DFT results

bare cubic TaN(100), distorted, Hf atom (bonded to 4 N, and to N of the surface) of intact adsorbed Hf(NEtMe)4, coverage 0.65 per nm² / r2SCAN+rVV10 (remark: the thin slab distorts; the surface is metastable, as it has a lower form) / distance from Hf to its nearest bonded N neighbour 2.08 Å / largest bonded Hf–N distance 2.28 Å / Hf–N bond length to the surface 2.08 Å / vertical position with respect to the top non-H surface atom prior to adsorption 2.1 Å
Mg substituting for Ti at the (113) twin boundary in C54 TiSi2, substituting for Ti 2.0 Å from the boundary plane, one solute atom per 0.72 nm², with a the shortest axis and c the longest / DFT-r2SCAN (remark: not checked against measurements) / segregation energy relative to a substitutional site in bulk TiSi2 (negative = favorable segregation) -0.51 eV
HfO2(-111) (monoclinic, hydroxylated, 2.3 terminal OH nm⁻² + 2.3 bridging OH nm⁻²), C atom (in C10H14IrO4; bonded to O and 2 C; one of 4 alike) of the adsorbed product of the step O-H* + Ir(acac)3 → O-Ir(acac)2* + Hacac, areal coverage of 0.76 per square nanometer / HSE06 ΔSCF on r2SCAN+rVV10 geometries (remark: its lab check passed, but had no case like this; the product may have lower forms; less sure, as electrons probably drifted into a level that the hole pulls down) / BE(C 1s) relative to E_vac of the surface prior to adsorption (single-line experimental calibration) 292.00 eV
zincite (ZnO), point defect Pb(Zn), lowest-energy structure taken separately for each charge / DFT-HSE06 (remark: not checked against measurements) / defect relaxation volume for q = 0 13.9 Å3 / dE_f/dε for biaxial strain in the (001) plane, tension positive, q = 0 -121 meV/% / dE_f/dε (uniaxial stress ∥ [100], tensile ε > 0, q = 0) -34 meV/%
amorphous InGaZnO4 of low density (5.24 g/cm³), O atom (neighbours Zn at 1.92 Å (which has 4 O), In at 2.07 Å (4 O), In at 2.12 Å (4 O); 1.87 Å from the defect) at an O vacancy (charge +2; the missing O was bonded to 1 In, 1 Ga and 1 Zn; nearest metals Zn at 1.8 Å, In at 2.3 Å, Ga at 2.5 Å, Ga at 3.5 Å and In at 4.0 Å) / DFT-r2SCAN (remark: such values missed their lab check; a learned potential made the glass; includes a lasting rearrangement of the glass) / ¹⁷O QCC (C_Q) 6.32 MHz / quadrupolar asymmetry parameter ηQ 0.10
fifth transition state in the aqueous cleavage of the Si-O bond of Si(NH2)2(OH)-OSiH3 (a cluster model of silicon oxynitride) by two HF, 3 further explicit waters, etchant at 1 mol/L, its parts already together, associative path; at this point: Si-O breaks / ωB97M-V/SMD//B3LYP-D4 / bond order (Wiberg) of the Si–O linkage to the departing fragment 0.06 / IAO net charge q(Si) of the central atom 1.90 e / charge of the departing O atom in the intrinsic atomic orbital basis -0.92 e
β-Si3N4(10-10) carrying NH2 at 4.5 per nm² and NH at 4.5 per nm², with 1.5 NH2 per nm² converted to F, reaction NH2(surface) + 1/2 F2(g) → F(surface) + 1/2 N2(g) + H2(g), A = 1.32 nm² per surface cell / rev-vdW-DF2//r2SCAN+rVV10 (remark: not checked against measurements) / average reaction energy from zero to this coverage -2.93 eV
m-HfO2 (space group P21/c) with substitutional Y at 3.12% of cation sites and H at 1.56% of anion sites, fully relaxed Hf31YO63H supercell, one special quasi-random structure / DFT-r2SCAN (remark: not checked against measurements) / shortest edge length of the pseudo-cubic unit cell 5.125 Å / intermediate pseudocubic lattice parameter 5.183 Å / longest edge of the pseudocubic cell 5.303 Å
3C-GaP, point defect Li(i) / r2SCAN with HSE06 band edges + a hydrogenic model with r2SCAN's band mass (remark: a lower state may be missing) / (1+/0) charge transition level above the VBM 2.23 eV / (1+/0) charge transition level below the CBM 0.03 eV; vs expt.: GaP (F-43m): defect level below the conduction band 86 meV (for Li, donor, interstitial with four Ga neighbours, associated with another defect), defect level below the conduction band 88.3 meV (single crystal, for Li, donor, interstitial Li, P-type (series B), low temperature, two-electron exciton luminescence)
bilayer of SnSSe (Se-Sn-S from the bottom) on SnSSe (S-Sn-Se from the bottom) sliding from AbC AcB to AbC BaC stacking, stacking order: bottom → top, anions: uppercase / DFT (LDA) (remark: not checked against measurements; the LDA lacks long-range dispersion) / interlayer binding energy per unit area 12.75 meV/Å^2
α-quartz SiO2(0001) with 9.7 F per nm², after replacing 1.4 O per nm² by 2 F each, A = 1.44 nm² per surface cell / RPBE//r2SCAN+rVV10 / change in vacuum level on surface modification, aligned to the potential in the slab interior 0.01 eV
bare m-ZrO2(001) surface, surface Zr atom (bonded to 5 O, and to O of the adsorbate; 1.2 Å below the adsorbate-free surface's top heavy atom; one of 2 alike) beside reacted MoO2Cl2 (split into ClMoO2 (on O and Zr) and Cl (on Zr)), areal coverage of 0.93 per square nanometer / HSE06 ΔSCF on r2SCAN+rVV10 geometries (remark: its lab check passed, but had no case like this; the surface is metastable, as it has a lower form; its calibration, in a metal, may not carry over; other products may be lower; less sure for a transition metal in a compound) / BE(Zr 3d5/2) relative to E_vac of the surface prior to adsorption (single-line experimental calibration) 187.31 eV
clean β-Ga2O3(010) slab, surface Ga atom (bonded to 5 O; 1.7 Å below the adsorbate-free surface's top heavy atom) beside reacted AlMe2Cl (split into CH3AlCl (on Ga and O) and CH3 (on Ga)), areal coverage of 0.73 per square nanometer / HSE06 ΔSCF on r2SCAN+rVV10 geometries (remark: its lab check passed, but had no case like this; the surface is metastable, as it has a lower form; other products may be lower) / EB(Ga 2p3/2) − EB(substrate Ga 2p3/2) 0.51 eV
Ge-substituted BAs (F-43m, B-site dopant fraction 3.12%, dopant concentration 1.1×10²¹ cm⁻³), periodic neutral impurities, r2SCAN lattice of the undoped host, spin-orbit coupling neglected / DFT-r2SCAN (remark: not checked against measurements) / height of the Fermi level above the conduction band bottom for rigid-band doping of the pure crystal to the same free-electron density 0.301 eV / DOS(EF) of the pristine host under equivalent rigid-band electron doping 6.7e+21 per eV per cm³
F-terminated Si(100)-(2×1) (one F per dimer atom), one impact of a neutral 25 eV F atom, incident along the surface normal, aim point 0.1 Å from the topmost Si, trajectory 0.59 Å from F (1.5 Å above the top) and 0.10 Å from a top Si, T = 0 K, depth measured down from the topmost host atom (negative above) / r2SCAN molecular dynamics (remark: one trajectory, not a mean) / potential energy gain after 24.9 fs -1.39 eV / potential energy gain after 30.9 fs 1.79 eV / potential energy gain after 85 fs 10.91 eV / potential energy gain after 160 fs 16.13 eV / potential energy gain after 329.3 fs 6.57 eV / potential energy gain after 445.1 fs 6.17 eV
interstitial O near the interface of SiO2 with the polar 4H-SiC faces, (0001) and (000-1), 0.6 Å into the amorphous SiO2 from interface 2, the C face, (000-1), of 4H-SiC against SiO2, bonded to 1 C + 2 Si at charge +2, bonded to 2 Si at charge -2 / DFT-r2SCAN (remark: one site in one model; the same calculation in HSE06 missed its lab check) / defect level (0/-2) above EV of 4H-SiC 2.39 eV
O_i defect in amorphous In-Zn oxide, cation ratio In:Zn = 5:1, where the defect of charge 0 is a peroxide species, each O coordinated to Zn and In, the first at 1.95 and 2.36 Å, the second at 2.12 and 2.15 Å, respectively / DFT-r2SCAN (remark: a learned potential made the glass; not checked against measurements, and a related check on crystals missed; a single hole may be bound too weakly; one site in one model; includes a lasting rearrangement of the glass) / effective U of the defect -0.37 eV
SiH3SiHSiH3 adsorbed on the Si-terminated TaSi2(10-12) surface pre-covered by 6.5 I nm⁻², lateral cell area: 1.53 nm² / RPBE//rev-vdW-DF2 (remark: the same calculation in rev-vdW-DF2 missed its lab check on clean surfaces; the surface itself rearranges; the layer rearranges into a higher form than its reference, and a lower one may exist; an adsorbate has partly split; an adsorbed state may be short-lived; the search may have missed a lower arrangement of the layer) / change in adsorption energy relative to the clean surface (positive = weaker binding) 2.56 eV
clean Ru(0001) surface, band of the C-H stretch of CH3 bonded to N (the 3rd highest in wavenumber of 3 such; one mode per cell) at the reacting site after the step SiMe3* → SiMe2* + Me* (earlier: SiMe3(NMe2) dissociates at its bond to NMe2), A_cell = 1.0 nm² / rev-vdW-DF2 (remark: such values missed their lab check in r2SCAN+rVV10; the product may have lower forms) / vibrational frequency in the harmonic approximation 2703 cm-1
H3PO4-induced Si–O scission of Si(OSiH3)2(NH2)-OSiH3 (SiON cluster model) in water, with 3 extra explicit water molecules and 1 M etchant, via an associative route other than the lowest route identified / LC-ωPBE-D3(BJ)/SMD//B3LYP-D4 (remark: this method missed its lab check; rough, as a constrained structure stands in for a saddle) / activation free energy at 25 °C (largest rise from the reactants or any earlier minimum) 49.9 kJ mol⁻¹
a shorted capacitor of tetragonal (P4mm) PbZr0.5Ti0.5O3 (001) between Au(001) electrodes, 16 cation planes thick, ending in (Zr,Ti)O2 below and PbO above, ordered alloy, fcc Au strained to fit the film, abrupt single-domain model / r2SCAN+rVV10 (remark: not checked against measurements; sensitive to the k-mesh) / average electron barrier of the two contacts, poled up minus poled down -0.10 eV
Si0.5Ge0.5(100)-(2×1) with one H on each dimer atom, then H replaced by F at 6.5 per nm², recoil ejection of F from the surface, kick along the outward normal to the F atom, which has 1 F-Si bond to the surface and is outermost, 1.22 nm² cell at 0 K, one trajectory after a recoil of 4.745 eV, the departing fragment being the kicked atoms with any ligands that hung on them, less any that have broken away / r2SCAN molecular dynamics (remark: may be off, as the trajectory didn't conserve energy well) / restoring force acting on the outgoing fragment, t = 8.13 fs 3.83 eV/Å / restoring force acting on the outgoing fragment, t = 18.5 fs 4.32 eV/Å / restoring force acting on the outgoing fragment, t = 51.68 fs -0.16 eV/Å / restoring force acting on the outgoing fragment, t = 102.69 fs 3.15 eV/Å
gas-phase conversion of RuCl4 to Ru(SiCl3)Cl3 via silylation by SiHCl3 with release of HCl / PBE0-D3(BJ)//ωB97X-D3(BJ) (remark: not checked against measurements; a ground state's spin is unsure) / 298 K activation enthalpy for the singlet channel measured from the separated-reactant asymptote 88.4 kJ mol⁻¹
HCOOH* → COOH* + H* on Ir(111) precovered with 2.9 PF3/nm², lateral cell area: 1.03 nm² / harmonic transition-state theory on r2SCAN+rVV10//rev-vdW-DF2 (remark: the same calculation in rev-vdW-DF2 missed its lab check on clean surfaces' barriers) / log10(kf/s⁻¹) at 200 °C 6.7 / log10(kf/s⁻¹) at 300 °C 7.7 / log10(kf/s⁻¹) at 400 °C 8.4 / 300 °C reverse rate constant per site at unit coverages, log10(k/s⁻¹) -0.1
ZnSe (F-43m, #216), under [110] uniaxial tensile stress / RPBE (remark: not checked against measurements) / nominal tensile strain at the stress maximum 25 %
the reactant complex of the gas-phase abstraction MoH2Cp2 + F → MoHCp2 + HF, doublet / r2SCAN-D4//ωB97X-D3(BJ) (remark: not checked against measurements) / ΔH(298 K) relative to separated reactants -261.9 kJ mol⁻¹
short-circuited metal-ferroelectric-metal capacitor with (001)-oriented Pca21 ZrO2 and RhAl(110) electrodes, 8 cation planes thick, CsCl-type RhAl strained to fit the film, abrupt single-domain model, polarization counted from cubic fluorite, polarized from bottom to top, with one O moved from the film's outermost layer into the electrode at the top interface, one per 80 Å², neutral cell, planes counted from the interface that the polarization points away from / r2SCAN+rVV10 (remark: not checked against measurements; an electrode reconstructed; the defect may be spread over several sites) / cation ⟨q_Bader⟩ in cation layer 7 2.67 e / cation ⟨q_Bader⟩ in cation layer 8 2.36 e
amorphous In-Ga-Zn oxide (In:Ga:Zn = 2:3:1), O atom (bonded to 1 In and 2 Ga; 2.54 Å from the defect) at interstitial H (charge -1; as a hydroxyl; nearest metals Ga at 2.5 Å, In at 2.7 Å, Ga at 2.9 Å, In at 2.9 Å and Ga at 3.1 Å) / DFT-r2SCAN (remark: such values missed their lab check; a learned potential made the glass; metals trap two of the electrons, and in HSE06 such forms are almost never as stable as charge +1) / ¹⁷O QCC (C_Q) 4.22 MHz / quadrupolar asymmetry parameter ηQ 0.58
amorphous In-Ga-Zn-O (In:Ga:Zn = 2:1:3), O atom (bonded to 3 In and 1 Ga; 3.93 Å from the defect) at interstitial H (charge -1; as a hydroxyl; nearest metals Zn at 2.4 Å, Ga at 2.4 Å, Zn at 2.4 Å, Zn at 2.7 Å and Ga at 3.1 Å) / DFT-r2SCAN (remark: not checked against measurements; a learned potential made the glass; it may ionize in a larger cell; metals trap two of the electrons, and in HSE06 such forms are almost never as stable as charge +1; without the cell's charged background, about 0.2 eV higher per unit of positive charge; with the core hole its sign may differ) / initial-state contribution to the O 1s binding energy shift from the average over O atoms in the defect-free film 0.14 eV / initial-state oxygen 1s core-electron binding energy minus that of the same atom without the defect -0.01 eV
amorphous In-Ga-Zn-O (In:Ga:Zn = 1:2:1), In atom (bonded to 6 O at 2.07 to 2.50 Å), no defects, quench #6 / HSE06 on r2SCAN geometries (remark: such values missed their lab check, which had only other elements; a learned potential made the glass) / ¹¹⁵In quadrupolar coupling constant C_Q 399 MHz
alpha-Al2O3, nearest-neighbor N(O)–Ga(Al) pair, lowest-energy structure taken separately for each charge / DFT-HSE06 (remark: the spin is unsure; not checked against measurements) / V_rel (q = +1, EF = VBM) 6.4 Å3 / relaxation volume of the defect with charge +1, electron chemical potential at the CBM 14.6 Å3 / change in formation energy per unit tensile biaxial strain in the (001) plane for charge state +1 with the Fermi level at the valence band maximum -152 meV/% / strain derivative of the defect formation energy for uniaxial stress along [100] (tensile strain positive), charge state +1, EF at the VBM, minimum over defect orientations -82 meV/% / max. dE_f/dε over orientations (uniaxial stress ∥ [100], tensile ε > 0, q = +1, EF = E_VBM) -26 meV/%
TiAlN2 (I4_1/amd, #141), In diffusing by the vacancy mechanism, ordered alloy, substitutional on the N site, paired with a N vacancy / DFT-r2SCAN (remark: this method missed its lab check; an upper bound) / diffusion activation energy at constant vacancy concentration 1.78 eV